Calculations on the ionizing electron collision that splits a free ZrF molecule to give F + Zr⁺ + 2e with B2GP-PLYP-D3(BJ)//ωB97X-D3(BJ) (remark: not checked against measurements; a ground state's spin is unsure; spin-contaminated; an atom's spin-orbit lowering may be too small) yield a thermochemical threshold energy at 0 K of 12.82 eV.